Simulation summary

* Mg4CdAl3Cr4S16 (space group P2/m), (010) surface: DFT-r2SCAN surface formation energy 0.74 J/m2
* CdAlON (space group Pca21), (010) surface: DFT-r2SCAN surface formation energy 1.05 J/m2